Computed values

Calculations on VAlSbO6 (P42nm, tetragonal) (600 K) with r²SCAN+U yield a 50% thermal conductivity accumulation frequency at 100 nm grain size of 122 1/cm and a 90% thermal conductivity accumulation frequency at 100 nm grain size of 350 1/cm.
Calculations on Nb2Ba2O7 (Cmc21, orthorhombic) (600 K) with r2SCAN yield a 50% thermal conductivity accumulation frequency at 100 nm grain size of 95 1/cm and a 90% thermal conductivity accumulation frequency at 100 nm grain size of 384 1/cm.
Calculations on GaSiSe (R-3m, rhombohedral) (600 K) with r²SCAN+rVV10 yield a 50% thermal conductivity accumulation frequency at 100 nm grain size of 73 1/cm and a 90% thermal conductivity accumulation frequency at 100 nm grain size of 170 1/cm.
With r2SCAN, we obtain for MgGa2TeO6 (C2/c) (at 600 K) a 50% thermal conductivity accumulation frequency at 100 nm grain size of 71 1/cm and a 90% thermal conductivity accumulation frequency at 100 nm grain size of 218 1/cm.
Calculations on CoKO2 (P4/nmm, tetragonal) (600 K) with r²SCAN+U yield a 50% thermal conductivity accumulation frequency at 100 nm grain size of 88 1/cm and a 90% thermal conductivity accumulation frequency at 100 nm grain size of 388 1/cm.
With r2SCAN, we obtain for MoCa2O5 (C2, monoclinic) (600 K) a 50% thermal conductivity accumulation frequency at 100 nm grain size of 76 1/cm and a 90% thermal conductivity accumulation frequency at 100 nm grain size of 607 1/cm.
With r2SCAN, we obtain for LaYAs2O8 (I-4, tetragonal) (300 K) a 50% thermal conductivity accumulation frequency at 100 nm grain size of 92 1/cm and a 90% thermal conductivity accumulation frequency at 100 nm grain size of 236 1/cm.
Calculations on Li3BO3 (P21/c, monoclinic) (300 K) with r2SCAN yield a 50% thermal conductivity accumulation frequency at 100 nm grain size of 104 1/cm and a 90% thermal conductivity accumulation frequency at 100 nm grain size of 253 1/cm.
Calculations on CaAlSiO5H (P212121, orthorhombic) (600 K) with r2SCAN yield a 50% thermal conductivity accumulation frequency at 100 nm grain size of 105 1/cm and a 90% thermal conductivity accumulation frequency at 100 nm grain size of 303 1/cm.
With r2SCAN, we obtain for Th3P4 (I-43d, cubic) (300 K) a 50% thermal conductivity accumulation frequency at 100 nm grain size of 69 1/cm and a 90% thermal conductivity accumulation frequency at 100 nm grain size of 119 1/cm.
With r2SCAN, we obtain for CaZn2P2O8 (P-1, triclinic) (300 K) a 50% thermal conductivity accumulation frequency at 100 nm grain size of 50 1/cm and a 90% thermal conductivity accumulation frequency at 100 nm grain size of 154 1/cm.
With r2SCAN, we obtain for Ba3InRhO6 (R-3c) (at 600 K) a 50% thermal conductivity accumulation frequency at 100 nm grain size of 72 1/cm and a 90% thermal conductivity accumulation frequency at 100 nm grain size of 203 1/cm.